## 2H-tin(IV) sulfide, sheet, 3 layers
r2SCAN results
VBM depth below vacuum: 6.98 eV
experimental value: SnS2 (P-3m1): ionisation energy = 6.54 eV

## wurtzite zinc(II) sulfide(11-20) slab, 7.6 Å film
PBE results
VBM depth below vacuum: 6.18 eV
experimental value: ZnS (phase not stated): ionisation energy = 7.5 eV (photothreshold)

## AlBN2(010) slab (space group Cm), 4.0 Å film
optB88-vdW results
remark: doubtful: it includes the strain energy of another functional's geometry
E_surf: 3.02 J/m2

## titania(10-11) slab (space group P3_121), 7.8 Å film
HSE06 results
calculated direct band gap: 5.027 eV
experimental value: bulk TiO2 (anatase, I41/amd): smallest direct gap = 3.5 eV

## AlCoCu2 (space group P4mm), Au substituting for Cu (AuCu) (next to 2 Al, 4 Co and 8 Cu), 1 in 16
PET-OMat-S (machine-learned potential) results
substitutional energy: 0.12 eV

## Ga2Ta3(100) slab (space group P4/mbm), 13.7 Å film
r2SCAN results
D(E) averaged from about 0.2 eV below to about 0.2 eV above EF: 0.522 states/eV per atom

## ScInAlGaN4 (space group P2/m)
PBEsol results
average distance from Al to its 6 nearest neighbors: 2.114 Å
average distance from Ga to its 6 nearest neighbors: 2.118 Å

## ThIrGa (space group P31m), neutral Th vacancy, 27-atom cell
rVV10 results
D(E) averaged from about 0.4 eV below to about 0.4 eV above EF: 0.685 states/eV per atom

## MoS4W (space group C2/m), sheet, 3 layers
LDA results
calculated direct band gap: 1.543 eV
experimental value: bulk Mo0.5W0.5S2 (alloy, P63/mmc): smallest direct gap = 1.86 eV (300 K, A exciton transition energy, exciton binding not added)

## O4RuW(100) slab (space group P-42_1m), 4.8 Å film
PBE results
remark: doubtful: it includes the strain energy of another functional's geometry
E_surf: 1.18 J/m2

## Ba2CoO4 (space group Pnma), neutral native O interstitial (O_i), 28-atom cell, from the pure elements
r2SCAN results
remark: not the ground state
E_f: 0.68 eV

## rock-salt lanthanum monophosphide (space group Fm-3m)
LDA results
calculated electronic band gap: 0.00 eV